{"formula": "Sr2P2O7", "sg": "Pnma", "case": "(001) surface, ending in SrO2 over P, from the bulk band edges", "xc": "r²SCAN", "ionisation energy [eV]": 6.23}
{"formula": "K2PO3F", "sg": "Pnma", "case": "(101) surface, ending in F over F, from the bulk band edges", "xc": "r²SCAN", "ionisation energy [eV]": 6.28}